Calculated properties

Compound & Symmetry & Case & Functional & Film refractive index at 365 nm & k$_{film}$(365 nm) \\
\hline
Sc3CoRu3In & R-3m & gap: HSE06, wavelength: 365, period: 100, width: 30, height: 150 & r2SCAN, with independent particles & 3.35 & 2.65 \\
RhVO$_{4}$ & Pnc2 & gap: G0W0, wavelength: 365, period: 100, width: 30, height: 150 & r2SCAN+U with the gap of G₀W₀@r2SCAN, with independent particles & 2.56 & 1.06 \\